* elementary step SiH<sub>4</sub>* + * → SiH<sub>3</sub>* + H* on Mo(321): optB88-vdW//rev-vdW-DF2 (remark: the same calculation in rev-vdW-DF2 missed its lab check; the path may rise further; it probably has a faster way to split; only an estimate, as no saddle converged; a reactant or product has no intact minimum) transition-state energy referenced to the vapour-phase reactant -1.98 eV
* surface dissociation step SiH<sub>4</sub>* + * → SiH<sub>3</sub>* + H* on Ni/Si-terminated NiSi(111): RPBE//rev-vdW-DF2 (remark: the saddle is mainly another motion than the bond's breaking) transition-state energy referenced to the vapour-phase reactant 0.38 eV
* reaction Ru(C2H5)Cp(CO)2* → RuCp(CO)2* + C2H5* on Ru(0001) precovered with 10.1 O per nm², supercell area of 1.59 nm²: optB88-vdW//rev-vdW-DF2 (remark: the same calculation in rev-vdW-DF2 missed its lab check on clean surfaces' barriers; any barrier to entering the layer is left out) transition-state energy referenced to the vapour-phase reactant -0.54 eV
* decomposition of surface-bound CH<sub>3</sub>OH to surface-bound CH<sub>3</sub>O and H on Ir(111) with 13.6 coadsorbed F atoms per nm², supercell area of 1.03 nm²: r²SCAN+rVV10//rev-vdW-DF2 (remark: the same calculation in rev-vdW-DF2 missed its lab check on clean surfaces' barriers; any barrier to entering the layer is left out) transition-state energy referenced to the vapour-phase reactant -0.41 eV
* reaction Rh(acac)(cod)* → Rh(cyclo[CH2CH2CHCHCH2CHCHCH])(acac)* + H* on Rh(111) precovered with 2.5 CH3 per nm², 1.57 nm² cell, acac: acetylacetonate, cod: 1,5-cyclooctadiene: RPBE//rev-vdW-DF2 (remark: the search may have missed a lower arrangement of the layer; any barrier to entering the layer is left out) transition-state energy referenced to the vapour-phase reactant 1.59 eV
* the reaction SiH4* → SiH3* + H* on Co/Si-terminated CoSi(100) precovered with 20.5 Co per nm², 1.17 nm² cell: r²SCAN+rVV10//rev-vdW-DF2 (remark: the same calculation in rev-vdW-DF2 missed its lab check on clean surfaces' barriers; the energy of spin polarization is rev-vdW-DF2's; the barrier may be too low, as DFT didn't follow the whole path; the slab's lower magnetic state isn't used) transition-state energy referenced to the vapour-phase reactant -2.14 eV
* the reaction Cu(hfac)2* → Cu(CF3C(O)CC(CF3)O)(hfac)* + H* on Al-terminated θ-CuAl2(001) precovered with 15.9 Al per nm², 1.83 nm² cell, hfac: hexafluoroacetylacetonate: optB88-vdW//rev-vdW-DF2 (remark: the same calculation in rev-vdW-DF2 missed its lab check on clean surfaces' barriers; only an estimate, as no saddle converged) transition-state energy referenced to the vapour-phase reactant -2.55 eV
* the reaction NH3* → NH2* + H* on Mo/N-terminated β-Mo2N(001): RPBE//rev-vdW-DF2 transition-state energy referenced to the vapour-phase reactant 0.51 eV
* CH<sub>3</sub>NH<sub>2</sub>* dissociation into CH<sub>2</sub>NH<sub>2</sub>* + H* on ScSi(010) (Sc/Si termination, c < a < b setting): r²SCAN+rVV10//rev-vdW-DF2 (remark: the same calculation in rev-vdW-DF2 missed its lab check) transition-state energy referenced to the vapour-phase reactant 0.02 eV
* SiBrI<sub>3</sub>(a) → SiI<sub>3</sub>(a) + Br(a) on the Si-terminated (111) face of TiSi<sub>2</sub>, Strukturbericht C54: RPBE//rev-vdW-DF2 (remark: only an estimate, as no saddle converged) transition-state energy referenced to the vapour-phase reactant 0.52 eV
* SiI<sub>3</sub>OC(CH<sub>3</sub>)(CHC(CH<sub>3</sub>)(O))* → acac* + SiI<sub>3</sub>* on the Si-terminated NiSi<sub>2</sub>(111) surface, acac: acetylacetonate: optB88-vdW//rev-vdW-DF2 (remark: the same calculation in rev-vdW-DF2 missed its lab check; only an estimate, as no saddle converged) transition-state energy referenced to the vapour-phase reactant -1.48 eV
* surface dissociation step SiH<sub>3</sub>F* + * → SiH<sub>2</sub>F* + H* on Si/Ti-terminated Ti<sub>5</sub>Si<sub>3</sub>(0001): r²SCAN+rVV10//rev-vdW-DF2 (remark: the same calculation in rev-vdW-DF2 missed its lab check; the saddle has no imaginary mode on a rigid slab; run without spin, with rev-vdW-DF2's change with spin added; the program warned about an electronic state; the barrier may be too low, as DFT didn't follow the whole path; it probably has a faster way to split; the saddle is mainly another motion than the bond's breaking) transition-state energy referenced to the vapour-phase reactant -2.17 eV
* the reaction MoOBr4* → MoBr4* + O* on Si-terminated tetragonal MoSi2(112): optB88-vdW//rev-vdW-DF2 (remark: the same calculation in rev-vdW-DF2 missed its lab check; a lower path, on which other bonds change too, may exist; only an estimate, as no saddle converged) transition-state energy referenced to the vapour-phase reactant -3.22 eV
* elementary step SiH<sub>2</sub>Cl<sub>2</sub>* + * → SiH<sub>2</sub>Cl* + Cl* on Ni(111): optB88-vdW//rev-vdW-DF2 (remark: the same calculation in rev-vdW-DF2 missed its lab check; it probably has a faster way to split; only an estimate, as no saddle converged; a reactant or product has no intact minimum) transition-state energy referenced to the vapour-phase reactant -0.38 eV
* elementary step AlH(CH<sub>3</sub>)F* → AlHF* + CH<sub>3</sub>* on IrAl(110) with mixed Al/Ir termination: r²SCAN+rVV10//rev-vdW-DF2 (remark: the same calculation in rev-vdW-DF2 missed its lab check) transition-state energy referenced to the vapour-phase reactant -2.70 eV
* reaction Ni(CH2CHCH2)(Cp)* → Ni(Cp)* + CH2CHCH2* on Al/Ni-terminated NiAl(110) precovered with 2.1 CH2CHCH2 per nm², supercell area of 0.94 nm²: RPBE//rev-vdW-DF2 (remark: DFT didn't follow the whole path) transition-state energy referenced to the vapour-phase reactant 1.86 eV